Relaxed structures from a DFT study of AlCl3 adsorbed on Al-terminated RuAl(100) precovered with 1.9 PF3 per nm²

They can include metastable forms and reference structures, such as a clean host or a free molecule. Learned potentials proposed many of the starting structures, and made any amorphous part.

A slab (Al49Cl3F6P2Ru36), relaxed in rev-vdW-DF2 with the first 48 atoms held:
96
Lattice="10.7907 0 0 -4.1503 9.9606 0 0 0 25" pbc="T T F"
Al 0 0 6
Al 4.15 0.83 6
Al 8.3 1.66 6
Al 1.66 2.49 6
Al 5.81 3.32 6
Al -0.83 4.15 6
Al 3.32 4.98 6
Al 7.471 5.81 6
Al 0.83 6.64 6
Al 4.98 7.471 6
Al -1.66 8.3 6
Al 2.49 9.131 6
Ru 2.075 0.415 7.496
Ru 6.225 1.245 7.496
Ru -0.415 2.075 7.496
Ru 3.735 2.905 7.496
Ru 7.886 3.735 7.496
Ru 1.245 4.565 7.496
Ru 5.395 5.395 7.496
Ru -1.245 6.225 7.496
Ru 2.905 7.056 7.496
Ru 7.055 7.886 7.496
Ru 0.415 8.716 7.496
Ru 4.565 9.546 7.496
Al 0 0 8.993
Al 4.15 0.83 8.993
Al 8.3 1.66 8.993
Al 1.66 2.49 8.993
Al 5.81 3.32 8.993
Al -0.83 4.15 8.993
Al 3.32 4.98 8.993
Al 7.471 5.81 8.993
Al 0.83 6.64 8.993
Al 4.98 7.471 8.993
Al -1.66 8.3 8.993
Al 2.49 9.131 8.993
Ru 2.075 0.415 10.489
Ru 6.225 1.245 10.489
Ru -0.415 2.075 10.489
Ru 3.735 2.905 10.489
Ru 7.886 3.735 10.489
Ru 1.245 4.565 10.489
Ru 5.395 5.395 10.489
Ru -1.245 6.225 10.489
Ru 2.905 7.056 10.489
Ru 7.055 7.886 10.489
Ru 0.415 8.716 10.489
Ru 4.565 9.546 10.489
Al 4.204 0.849 12.025
Al 1.671 2.502 11.964
Al 5.814 3.263 12.025
Al -0.85 4.131 11.956
Al 3.314 4.966 11.964
Al 7.48 5.807 11.968
Al 0.84 6.666 11.955
Al 4.978 7.511 11.983
Al -1.654 8.293 11.968
Al 6.602 9.947 11.983
Al 8.256 1.621 12.052
Al 2.51 9.187 12.052
Ru 2.062 0.413 13.415
Ru 5.392 5.408 13.415
Ru -0.399 2.049 13.491
Ru 3.737 2.904 13.538
Ru 7.85 3.71 13.533
Ru 1.239 4.569 13.463
Ru -1.24 6.222 13.462
Ru 2.936 7.051 13.491
Ru 7.049 7.89 13.506
Ru 0.425 8.758 13.533
Ru 4.588 9.531 13.646
Ru 6.192 1.267 14.142
Al -0.83 4.156 14.728
Al 0.825 6.638 14.728
Al 7.539 5.824 14.839
Al -1.647 8.232 14.838
Al 1.63 2.565 14.856
Al 3.24 4.98 14.855
Al 5.035 7.381 14.944
Al -4.047 9.945 14.944
Al 3.899 0.823 15.005
Al 8.486 1.708 14.982
Al 5.721 3.555 15.005
Al 2.518 8.941 14.982
F 1.545 2.418 16.64
F 3.343 5.114 16.64
F 7.404 5.824 16.633
F -1.698 8.358 16.633
P 1.968 0.386 16.737
Al 6.322 1.181 16.661
P 5.379 5.505 16.738
Cl 8.434 1.829 17.332
Cl 2.385 8.943 17.333
Cl 4.987 2.071 18.07
F 1.933 0.369 18.343
F 5.377 5.545 18.343

A slab (Al49Cl3F6P2Ru36), relaxed in rev-vdW-DF2 with the first 48 atoms held:
96
Lattice="10.7907 0 0 -4.1503 9.9606 0 0 0 25" pbc="T T F"
Al 0 0 6
Al 4.15 0.83 6
Al 8.3 1.66 6
Al 1.66 2.49 6
Al 5.81 3.32 6
Al -0.83 4.15 6
Al 3.32 4.98 6
Al 7.471 5.81 6
Al 0.83 6.64 6
Al 4.98 7.471 6
Al -1.66 8.3 6
Al 2.49 9.131 6
Ru 2.075 0.415 7.496
Ru 6.225 1.245 7.496
Ru -0.415 2.075 7.496
Ru 3.735 2.905 7.496
Ru 7.886 3.735 7.496
Ru 1.245 4.565 7.496
Ru 5.395 5.395 7.496
Ru -1.245 6.225 7.496
Ru 2.905 7.056 7.496
Ru 7.055 7.886 7.496
Ru 0.415 8.716 7.496
Ru 4.565 9.546 7.496
Al 0 0 8.993
Al 4.15 0.83 8.993
Al 8.3 1.66 8.993
Al 1.66 2.49 8.993
Al 5.81 3.32 8.993
Al -0.83 4.15 8.993
Al 3.32 4.98 8.993
Al 7.471 5.81 8.993
Al 0.83 6.64 8.993
Al 4.98 7.471 8.993
Al -1.66 8.3 8.993
Al 2.49 9.131 8.993
Ru 2.075 0.415 10.489
Ru 6.225 1.245 10.489
Ru -0.415 2.075 10.489
Ru 3.735 2.905 10.489
Ru 7.886 3.735 10.489
Ru 1.245 4.565 10.489
Ru 5.395 5.395 10.489
Ru -1.245 6.225 10.489
Ru 2.905 7.056 10.489
Ru 7.055 7.886 10.489
Ru 0.415 8.716 10.489
Ru 4.565 9.546 10.489
Al 0.033 0.022 11.981
Al 4.122 0.858 12.049
Al 8.314 1.647 11.957
Al 1.702 2.473 12.046
Al 5.776 3.301 11.994
Al -0.808 4.154 11.97
Al 3.305 4.944 11.996
Al 7.459 5.813 11.962
Al 0.814 6.642 11.98
Al 4.991 7.454 11.96
Al -1.647 8.34 12.004
Al 2.46 9.134 11.97
Ru 7.886 3.717 13.422
Ru 2.9 7.044 13.434
Ru 6.281 1.237 13.515
Ru -0.415 2.098 13.496
Ru 5.376 5.379 13.51
Ru -1.26 6.204 13.496
Ru 7.073 7.899 13.463
Ru 0.411 8.719 13.539
Ru 4.532 9.515 13.462
Ru 1.224 4.588 13.557
Ru 3.76 2.96 13.655
Ru 2.128 0.454 13.978
Al 6.524 9.94 14.741
Al 7.437 5.849 14.808
Al 5.054 7.477 14.827
Al 4.403 0.871 14.933
Al 8.333 1.568 14.88
Al 5.94 3.344 14.938
Al -0.955 4.14 14.909
Al 0.747 6.629 14.889
Al -1.677 8.149 14.898
Al 2.514 9.012 14.901
Al 1.572 2.667 14.961
Al 3.3 5.107 14.967
Al 2.268 0.466 16.491
F 8.327 1.617 16.648
F 7.456 5.673 16.627
F 4.919 7.489 16.63
P 7.875 3.768 16.748
F 0.859 6.651 16.667
P 2.941 7.09 16.753
Cl 4.369 0.859 17.301
Cl 1.254 2.227 17.408
Cl -2.161 8.42 17.367
F 7.837 3.811 18.363
F 2.97 7.101 18.368

A slab (Al49Cl3F6P2Ru36), relaxed in rev-vdW-DF2 with the first 48 atoms held:
96
Lattice="10.7907 0 0 -4.1503 9.9606 0 0 0 25" pbc="T T F"
Al 0 0 6
Al 4.15 0.83 6
Al 8.3 1.66 6
Al 1.66 2.49 6
Al 5.81 3.32 6
Al -0.83 4.15 6
Al 3.32 4.98 6
Al 7.471 5.81 6
Al 0.83 6.64 6
Al 4.98 7.471 6
Al -1.66 8.3 6
Al 2.49 9.131 6
Ru 2.075 0.415 7.496
Ru 6.225 1.245 7.496
Ru -0.415 2.075 7.496
Ru 3.735 2.905 7.496
Ru 7.886 3.735 7.496
Ru 1.245 4.565 7.496
Ru 5.395 5.395 7.496
Ru -1.245 6.225 7.496
Ru 2.905 7.056 7.496
Ru 7.055 7.886 7.496
Ru 0.415 8.716 7.496
Ru 4.565 9.546 7.496
Al 0 0 8.993
Al 4.15 0.83 8.993
Al 8.3 1.66 8.993
Al 1.66 2.49 8.993
Al 5.81 3.32 8.993
Al -0.83 4.15 8.993
Al 3.32 4.98 8.993
Al 7.471 5.81 8.993
Al 0.83 6.64 8.993
Al 4.98 7.471 8.993
Al -1.66 8.3 8.993
Al 2.49 9.131 8.993
Ru 2.075 0.415 10.489
Ru 6.225 1.245 10.489
Ru -0.415 2.075 10.489
Ru 3.735 2.905 10.489
Ru 7.886 3.735 10.489
Ru 1.245 4.565 10.489
Ru 5.395 5.395 10.489
Ru -1.245 6.225 10.489
Ru 2.905 7.056 10.489
Ru 7.055 7.886 10.489
Ru 0.415 8.716 10.489
Ru 4.565 9.546 10.489
Al 10.765 0.01 11.967
Al 4.17 0.839 11.971
Al 8.313 1.642 11.97
Al 1.673 2.515 11.987
Al 5.796 3.331 11.974
Al -0.812 4.17 11.981
Al 3.285 5.007 12.039
Al 7.45 5.818 11.974
Al 0.867 6.62 12.021
Al 4.956 7.448 12.011
Al -1.641 8.287 11.956
Al 2.485 9.096 12.005
Ru 2.085 0.414 13.423
Ru 7.893 3.734 13.434
Ru 6.243 1.276 13.5
Ru -0.408 2.099 13.499
Ru 3.757 2.898 13.53
Ru 5.382 5.381 13.543
Ru -1.277 6.231 13.511
Ru 7.101 7.916 13.479
Ru 0.403 8.726 13.502
Ru 4.539 9.515 13.505
Ru 1.207 4.506 13.603
Ru 2.917 7.03 13.97
Al 10.734 0.017 14.811
Al 8.332 1.592 14.847
Al 0.676 6.62 14.812
Al 4.216 0.871 14.872
Al 1.677 2.361 14.939
Al 5.928 3.342 14.912
Al 7.462 5.874 14.855
Al 5.181 7.513 14.881
Al -1.672 8.411 14.901
Al 2.421 9.266 14.893
Al -0.942 4.117 14.957
Al 3.318 4.785 14.954
Al 3.075 7.072 16.488
F 0.101 0.112 16.627
F 4.128 0.974 16.64
F 8.322 1.722 16.644
F 7.606 5.774 16.637
P 2.011 0.505 16.757
P 7.96 3.726 16.754
Cl 5.148 7.509 17.246
Cl 2.86 5.045 17.407
Cl 2.047 8.816 17.37
F 1.925 0.708 18.359
F 8.101 3.751 18.364

A slab (Al49Cl3F6P2Ru36), relaxed in rev-vdW-DF2 with the first 48 atoms held:
96
Lattice="10.7907 0 0 -4.1503 9.9606 0 0 0 25" pbc="T T F"
Al 0 0 6
Al 4.15 0.83 6
Al 8.3 1.66 6
Al 1.66 2.49 6
Al 5.81 3.32 6
Al -0.83 4.15 6
Al 3.32 4.98 6
Al 7.471 5.81 6
Al 0.83 6.64 6
Al 4.98 7.471 6
Al -1.66 8.3 6
Al 2.49 9.131 6
Ru 2.075 0.415 7.496
Ru 6.225 1.245 7.496
Ru -0.415 2.075 7.496
Ru 3.735 2.905 7.496
Ru 7.886 3.735 7.496
Ru 1.245 4.565 7.496
Ru 5.395 5.395 7.496
Ru -1.245 6.225 7.496
Ru 2.905 7.056 7.496
Ru 7.055 7.886 7.496
Ru 0.415 8.716 7.496
Ru 4.565 9.546 7.496
Al 0 0 8.993
Al 4.15 0.83 8.993
Al 8.3 1.66 8.993
Al 1.66 2.49 8.993
Al 5.81 3.32 8.993
Al -0.83 4.15 8.993
Al 3.32 4.98 8.993
Al 7.471 5.81 8.993
Al 0.83 6.64 8.993
Al 4.98 7.471 8.993
Al -1.66 8.3 8.993
Al 2.49 9.131 8.993
Ru 2.075 0.415 10.489
Ru 6.225 1.245 10.489
Ru -0.415 2.075 10.489
Ru 3.735 2.905 10.489
Ru 7.886 3.735 10.489
Ru 1.245 4.565 10.489
Ru 5.395 5.395 10.489
Ru -1.245 6.225 10.489
Ru 2.905 7.056 10.489
Ru 7.055 7.886 10.489
Ru 0.415 8.716 10.489
Ru 4.565 9.546 10.489
Al 3.34 4.967 11.949
Al 10.78 0.012 11.984
Al 4.173 0.813 12.029
Al 8.275 1.67 12.031
Al 1.654 2.466 11.976
Al 5.821 3.276 11.993
Al -0.848 4.128 11.987
Al 7.493 5.803 11.964
Al 0.806 6.662 11.97
Al 4.967 7.497 11.964
Al -1.634 8.326 11.993
Al 2.486 9.167 12.02
Ru 1.25 4.559 13.417
Ru 7.069 7.892 13.435
Ru 3.716 2.901 13.487
Ru 7.879 3.761 13.535
Ru 5.425 5.425 13.451
Ru -1.248 6.231 13.509
Ru 2.887 7.006 13.457
Ru 4.568 9.565 13.545
Ru 2.029 0.431 13.57
Ru -0.387 2.05 13.569
Ru 0.429 8.702 13.559
Ru 6.226 1.21 13.976
Al 5.776 3.457 14.777
Al 3.395 4.992 14.829
Al 4.935 7.449 14.802
Al 3.972 0.857 14.92
Al 8.441 1.723 14.938
Al 1.637 2.612 14.939
Al -0.875 4.172 14.856
Al 7.463 5.913 14.92
Al 0.846 6.527 14.896
Al -1.585 8.294 14.899
Al 2.53 8.893 14.902
Al 6.651 9.836 14.959
Al 6.233 1.045 16.491
F 3.319 4.963 16.618
F 5.094 7.396 16.613
F -0.727 4.217 16.654
P 1.274 4.576 16.742
F -1.662 8.262 16.672
P 7.016 7.812 16.758
Cl 2.447 8.903 17.266
Cl 4.224 1.356 17.387
Cl 8.005 2.017 17.403
F 1.287 4.553 18.358
F 6.968 7.734 18.371

A slab (Al48F6P2Ru36), relaxed in rev-vdW-DF2 with the first 48 atoms held:
92
Lattice="10.7907 0 0 -4.1503 9.9606 0 0 0 25" pbc="T T F"
Al 0 0 6
Al 4.15 0.83 6
Al 8.3 1.66 6
Al 1.66 2.49 6
Al 5.81 3.32 6
Al -0.83 4.15 6
Al 3.32 4.98 6
Al 7.471 5.81 6
Al 0.83 6.64 6
Al 4.98 7.471 6
Al -1.66 8.3 6
Al 2.49 9.131 6
Ru 2.075 0.415 7.496
Ru 6.225 1.245 7.496
Ru -0.415 2.075 7.496
Ru 3.735 2.905 7.496
Ru 7.886 3.735 7.496
Ru 1.245 4.565 7.496
Ru 5.395 5.395 7.496
Ru -1.245 6.225 7.496
Ru 2.905 7.056 7.496
Ru 7.055 7.886 7.496
Ru 0.415 8.716 7.496
Ru 4.565 9.546 7.496
Al 0 0 8.993
Al 4.15 0.83 8.993
Al 8.3 1.66 8.993
Al 1.66 2.49 8.993
Al 5.81 3.32 8.993
Al -0.83 4.15 8.993
Al 3.32 4.98 8.993
Al 7.471 5.81 8.993
Al 0.83 6.64 8.993
Al 4.98 7.471 8.993
Al -1.66 8.3 8.993
Al 2.49 9.131 8.993
Ru 2.075 0.415 10.489
Ru 6.225 1.245 10.489
Ru -0.415 2.075 10.489
Ru 3.735 2.905 10.489
Ru 7.886 3.735 10.489
Ru 1.245 4.565 10.489
Ru 5.395 5.395 10.489
Ru -1.245 6.225 10.489
Ru 2.905 7.056 10.489
Ru 7.055 7.886 10.489
Ru 0.415 8.716 10.489
Ru 4.565 9.546 10.489
Al 4.176 0.838 11.991
Al 8.277 1.625 12.013
Al 1.662 2.498 11.976
Al 5.813 3.294 11.991
Al -0.843 4.131 11.962
Al 3.313 4.975 11.976
Al 7.477 5.816 11.976
Al 0.843 6.66 11.962
Al 4.978 7.497 11.991
Al -1.663 8.292 11.976
Al 2.514 9.166 12.013
Al 6.615 9.952 11.991
Ru 2.075 0.414 13.445
Ru 5.395 5.395 13.445
Ru -0.411 2.047 13.524
Ru 3.744 2.9 13.532
Ru 7.858 3.728 13.525
Ru 1.236 4.571 13.481
Ru -1.236 6.219 13.482
Ru 2.933 7.062 13.524
Ru 7.047 7.891 13.532
Ru 0.411 8.743 13.525
Ru 6.178 1.276 13.659
Ru 4.611 9.515 13.659
Al 8.312 1.677 14.83
Al -0.832 4.147 14.755
Al 0.833 6.643 14.754
Al 2.479 9.113 14.83
Al 1.649 2.557 14.856
Al 3.254 4.964 14.858
Al 7.535 5.826 14.856
Al -1.65 8.234 14.858
Al 4.017 0.831 14.969
Al 5.758 3.442 14.969
Al 5.032 7.348 14.971
Al -4.018 9.959 14.971
F 1.626 2.433 16.648
F 3.357 5.033 16.648
F 7.425 5.766 16.648
F -1.636 8.358 16.649
P 2.068 0.414 16.756
P 5.396 5.403 16.757
F 2.051 0.409 18.375
F 5.394 5.421 18.375
